First-principles data

| Crystal | Case | Functional | Shortest interfacial Zr-Ir bond, adsorbate Zr to substrate Ir [Å] |
|---|---|---|---|
| ZrCl4 adsorbed on bare Ir(111) | coverage 0.98 per nm², intact | rev-vdW-DF2 | 2.54 |